Calculated properties

Al–Sc co-doped polar o-phase Hf₀.₅Zr₀.₅O₂ (Pca2_1) with Al on 6.25% and Sc on 6.25% of cation sites, compensated by vacancies on 3.12% of O sites, stress-free, one quasi-random Hf14Zr14Al2Sc2O62 cell
functional: HSE
remark: not checked against measurements; a more distorted form of the stress-free polar phase is lower
lattice constant a: 5.220 Å
lattice constant b: 5.042 Å
lattice constant c: 5.051 Å

thermal ALD growth of RhAl (Rh(acac)3 → AlI₃ → H₂) on RhAl(110) with Al/Rh termination, doses: 10 Pa for 2 s then 100 Pa for 10 s then 100 Pa for 10 s, with 5 s purges, acac: acetylacetonate
functional: a mean-field microkinetic model on r2SCAN+rVV10//rev-vdW-DF2 (worse than guessing on published processes)
remark: this model missed its lab check; the model has no sink for the precursor's carbon, so any that stays limits growth; no growth of RhAl, with solid Al2O3 favoured; that may be false, as this functional puts deposition too far uphill; not yet steady
net Al growth per cycle (400 °C): 0.038 atoms/nm²
net Rh growth per cycle (400 °C): 0.037 atoms/nm²

CpH adsorbed on Mo/N-terminated β-Mo2N(001)
functional: rev-vdW-DF2
remark: this method missed its lab check on binding energies
harmonic free energy of adsorption at 10 Pa (200 °C): -1.34 eV
harmonic free energy of adsorption at 10 Pa (300 °C): -1.05 eV
harmonic free energy of adsorption at 10 Pa (400 °C): -0.76 eV

Sc–Ti pair (neutral atoms, isolated), lowest electronic state found, spin-unrestricted
functional: scalar-relativistic CCSD(T)
remark: less sure, as one determinant describes the pair poorly; unlike r2SCAN's
net number of unpaired spins (2 Å apart): 1

amorphous SiO2 with 4.1 OH per nm², reaction O-H* + Ru(EtCp)2 → O-Ru(EtCp)* + EtCpH (Ru(EtCp)2 = bis(ethylcyclopentadienyl)ruthenium) at a full inhibitor layer of butyltrihydroxysilane (bound by Si(nBu)(OH)3 + H* → SiC4H11O2* + H2O; 2.8 per nm²), 1.45 nm² cell, gas at 10 Pa
functional: transition-state theory on HSE06-D3(BJ)//r2SCAN+rVV10
remark: not checked against measurements; from a constrained structure, not a true saddle; one patch of a glass that a learned potential made; the slab has a lower form; with estimated vibrations
log10 of the net rate per site in s⁻¹, ignoring competing reactions (150 °C): -34.0
log10 of the net rate per site in s⁻¹, ignoring competing reactions (250 °C): -28.1
log10 of the net rate per site in s⁻¹, ignoring competing reactions (350 °C): -24.1

amorphous InGaZnO4, O atom (neighbours Zn at 1.87 Å (which has 4 O), Zn at 1.87 Å (3 O), In at 2.05 Å (5 O); 2.54 Å from the defect) at an O vacancy (charge +2; the missing O was bonded to 1 In, 1 Ga and 1 Zn; nearest metals In at 2.1 Å, Zn at 2.2 Å, Ga at 2.4 Å, Zn at 2.9 Å and Zn at 3.0 Å), 1 eV broadening, energy scale calibrated to ZnO's measured peak
functional: r2SCAN with half a core hole
remark: not checked against measurements; a learned potential made the glass
peak cross-section of the O K-edge absorption (1st of 2 peaks): 1.09 Mb
peak cross-section of the O K-edge absorption (2nd of 2 peaks): 0.63 Mb

t-phase HfO₂ (P42/nmc) with 9.38% Ca (cation-site basis) and 4.69% compensating O vacancies (O-site basis), stress-free, one quasi-random Hf29Ca3O61 cell
functional: r2SCAN+rVV10
remark: this method missed its lab check; the tetragonal cell is distorted, and is tetragonal only on average; the cell is held, and may deform if free; nearer to cubic than to tetragonal
mean static permittivity (at fixed strain): 23.9
lowest principal static permittivity (at fixed strain): 20.5
middle principal static permittivity (at fixed strain): 24.4
highest principal static permittivity (at fixed strain): 26.8

H-terminated Si(100)-(2×1) (one H per dimer atom) after addition of 2.5 HCl per nm², recoil ejection of SiHCl2 from the surface, kick along the outward normal to the group SiHCl2 as a whole, which has 1 Si-Si bond to the surface and whose Si lies 1.08 Å below the highest atom, 1.18 nm² cell at 0 K, one trajectory after a recoil of 4.356 eV
functional: r2SCAN molecular dynamics
rise of the SiHCl2 (at 18.39 fs): 0.520 Å
rise of the SiHCl2 (at 38.19 fs): 1.01 Å
rise of the SiHCl2 (at 62.39 fs): 1.5 Å
rise of the SiHCl2 (at 95.39 fs): 2.01 Å
rise of the SiHCl2 (at 152.59 fs): 2.51 Å

Al–Ce co-doped polar o-phase Hf₀.₅Zr₀.₅O₂ (Pca2_1) with Al on 12.5% and Ce on 6.25% of cation sites, compensated by vacancies on 3.12% of O sites, stress-free, one quasi-random Hf13Zr13Al4Ce2O62 cell, single domain, axis 1 the long one and 3 along the polarization as counted from fluorite
functional: DFT-LDA
remark: not checked against measurements
piezoelectric constant e33: -2.16 C/m²
piezoelectric constant e31: -0.51 C/m²
piezoelectric constant e32: -2.17 C/m²
piezoelectric constant e15: 0.09 C/m²
piezoelectric constant e24: 0.83 C/m²

H–F pair (neutral atoms, isolated), lowest electronic state found, relative to the separate atoms
functional: scalar-relativistic r2SCAN
remark: not checked against measurements
interaction energy (0.6 Å apart): 1.643 eV
interaction energy (0.7 Å apart): -3.357 eV
interaction energy (0.8 Å apart): -5.390 eV

Cl–As pair (neutral atoms, isolated), lowest electronic state found, relative to the separate atoms
functional: scalar-relativistic Hartree-Fock
remark: not checked against measurements
interaction energy (1.8 Å apart): 0.183 eV
interaction energy (2 Å apart): -1.416 eV

InN (space group P63mc), slip by 1/3[-1-123] on (11-22), between atomic planes 1.14 Å apart
functional: r²SCAN
slip vector length: 6.732 Å

one Ga atom replacing one Al atom 1.1 Å under the Al-terminated (110) face of Al₃Ti
functional: BEEF-vdW on rescaled rev-vdW-DF2 geometries
remark: the same calculation in rev-vdW-DF2 missed its lab check on pure metals
substitution energy (Ga taken from gaseous GaH3 minus 3/2 H2, Al returned to solid Al): -1.39 eV
segregation energy (from the like site 4.0 Å deep, negative if this site is favored): -0.04 eV

(0001) surface of β-Si₃N₄ bearing 6.0 NH₂ and 6.0 NH per square nanometer, band of the rock of CH3 bonded to Si (2 modes per cell) at the reacting site after the step N-H* + SiMe2(NMe2)2 → N-SiMe(NMe2)2* + CH4, 1.5 nm² cell
functional: r2SCAN+rVV10
remark: such values missed their lab check in r2SCAN+rVV10; the product may have lower forms
harmonic wavenumber of the band's lowest mode: 792 cm-1
harmonic wavenumber of the band's highest mode: 815 cm-1
harmonic wavenumber (as seen by a field normal to the surface): 793 cm-1
harmonic wavenumber (as seen by a field parallel to the surface): 812 cm-1

m-hafnium oxide, Li-for-Hf substitution (Li_Hf), net spin 1 μB at charge -2 and 0 μB at charge -3
functional: DD-r2SCAN
remark: one charge is never the lowest (negative U); from an extrapolated curve; such barriers missed their lab check, and real ones can be far lower
Marcus capture barrier (electron capture at charge -2): 1.68 eV

Sb in place of one Ti atom in the top plane of the Ti(0001) surface
functional: BEEF-vdW on rescaled rev-vdW-DF2 geometries
remark: the same calculation in rev-vdW-DF2 missed its lab check on pure metals; magnetic, but relaxed without spin; reference state: magnetic, but relaxed without spin
segregation energy (from the like site 4.5 Å deep, negative if this site is favored): -1.60 eV

a free-standing (110) film of 5 cation layers cut from rock salt (Fm-3m) GaN, bare
functional: HSE06 on r2SCAN+rVV10 geometries
remark: not checked against measurements; unsure, as the film's gap is nearly or fully closed in r2SCAN+rVV10; it may have no barrier to the lower form; only metastable
surface energy (mean of both faces): 2.21 J/m2
energy relative to the bulk wurtzite (P63mc) phase: 1661.2 meV per cation

the gas-phase reaction SiMe2(OMe)2 → SiMe(OMe)2 + Me
functional: a collision-limit estimate on PBE0-D3(BJ)
remark: not checked against measurements
log10 of an upper bound on the high-pressure rate constant in s⁻¹ (200 °C): -23.7
log10 of an upper bound on the high-pressure rate constant in s⁻¹ (300 °C): -16.3
log10 of an upper bound on the high-pressure rate constant in s⁻¹ (400 °C): -11.2

elementary step H₂_ads → 2 H_ads at the Al-terminated Al₃Ta(110) surface
functional: optB88-vdW//rev-vdW-DF2
remark: not checked against measurements
reaction energy (each species adsorbed separately): 0.17 eV

clean (0001) surface of ruthenium, Mg atom (bonded to 2 C, and to 4 Ru of the surface) of intact adsorbed MgCp2, coverage 0.99 per nm²
functional: PBEsol ΔSCF on r2SCAN+rVV10 geometries
remark: its lab check passed, but had no case like this; partly dissociated, with a bond stretched by over 18%; its calibration, in a metal, may not carry over
core-level Mg 2p3/2 binding energy (from the Fermi level, calibrated to one measured line): 49.63 eV

one palladium atom on a free-standing graphene sheet with a four-atom vacancy (a carbon atom and its three bonded neighbours removed), where it lands, in a periodic sheet of 68 atoms
functional: r2SCAN+rVV10
work function (on the atom's side): 4.49 eV

elementary step HN(CH₃)₂* → CH₃NHCH₂* + H* on the Ni-terminated (100) surface of δ-Ni₂Si (axes b < a < c)
functional: harmonic transition-state theory on r2SCAN+rVV10//rev-vdW-DF2
remark: the same calculation in rev-vdW-DF2 missed its lab check on barriers
log10 of the forward rate constant in s⁻¹ (200 °C): 2.8
log10 of the forward rate constant in s⁻¹ (300 °C): 4.5
log10 of the forward rate constant in s⁻¹ (400 °C): 5.6
log10 of the backward rate constant in s⁻¹ (300 °C, per site at unit coverages): 8.3
log10 of the reaction probability per collision from the gas (300 °C): 0.0

P–V pair (neutral atoms, isolated), lowest electronic state found, positive if the V end is positive
functional: scalar-relativistic r2SCAN
dipole moment (0.15 Å apart): -0.37 D
dipole moment (0.2 Å apart): -0.13 D
dipole moment (0.25 Å apart): -1.20 D
dipole moment (0.3 Å apart): 0.97 D
dipole moment (0.35 Å apart): 7.20 D
dipole moment (0.4 Å apart): 7.05 D

oxygen atom in an interstitial hole at the Σ5 (310)[001] symmetric tilt coincidence-site-lattice boundary in CsCl-structure RuAl, most stable interstitial site, one solute atom per 0.84 nm²
functional: r²SCAN
remark: not checked against measurements
segregation energy from an interstitial site in bulk RuAl (negative if bound): -1.70 eV